{"formula": "Al4PAs3", "sg": "Amm2", "case": "+2.25% biaxial strain in the (001) plane", "xc": "PBEsol", "energy relative to the unstrained cell [meV/atom]": 7.472, "mean in-plane stress, positive in tension [GPa]": 2.345}
{"formula": "Y2HfGeO7", "sg": "Cm", "case": "-0.8% uniaxial strain along [010]", "xc": "PBEsol", "energy relative to the unstrained cell [meV/atom]": 0.209, "uniaxial stress, positive in tension [GPa]": -0.429}